| formula | space group | functional | shortest Cr–N bond length [Å] | shortest Ni–N bond length [Å] |
|---|---|---|---|---|
| tetragonal CrN2Ni | I-42d | r²SCAN | 1.83 | 1.94 |